Computed values

## TiSiO4 (F-43m)
HSE06+D3(BJ) results
theoretical Eg: 5.75 eV

## ordered Mg0.25Cd0.25Zn0.5O (Amm2), +2.4% biaxial strain in the (001) plane, other dimensions held
MS2 results
theoretical Eg: 0.76 eV